- tetragonal Ti₂Rh₂In (space group P4/mbm, tetragonal), in the Ti₂Co₂In lattice: DFT-LDA density of states within about 0.2 eV of the Fermi level 0.639 states/eV per atom
- In2B2PAs3 (space group Cm): PET-OMAD-S (machine-learned potential) elastic Debye temperature 335.5 K
- triclinic Lu₂ScAgO₆ (space group P1̄, triclinic): GGA-PBEsol (remark: doubtful) hole mass (harmonic mean over directions) 2.243 m_e
- ZrS (space group P4/nmm): GGA-PBEsol lattice constant a 3.580 Å, lattice constant c 5.404 Å, density 5.913 g/cm³, mean distance to the nearest neighbour 2.592 Å, shortest distance from Zr to another atom 2.592 Å; vs experimental value: a = 3.55, c = 6.31 Å (tetragonal)
- orthorhombic Pd₂B (space group Pnnm, orthorhombic): GAM density of states within about 0.2 eV of the Fermi level 0.279 states/eV per atom
- triclinic Rb₄In₄As₃P (space group P1, triclinic), in the K₄In₄As₃P lattice: GGA-PBEsol (remark: doubtful) mean electron mass 0.33 m_e
- cubic ZnCu₃O₄ (space group Pm3̄n, cubic): BEEF-vdW reflectance at 589 nm 25.32 %, refractive index at 589 nm 1.991, extinction coefficient at 589 nm 1.311, refractive index at 193 nm 1.505, extinction coefficient at 193 nm 1.300
- tetragonal Hf₃Ta₂C₃N₂ (space group I4/mmm, tetragonal): GGA-PBEsol density of states within about 0.2 eV of the Fermi level 0.303 states/eV per atom, shear modulus (Hill average) 196.9 GPa, Young's modulus (Hill average) 483.2 GPa, elastic constant C11 548.7 GPa, elastic constant C12 234.1 GPa, elastic constant C13 119.0 GPa